Al4 As3 Sb1 (space group P-43m) was studied in LDA, where its me* equals 0.11 m0.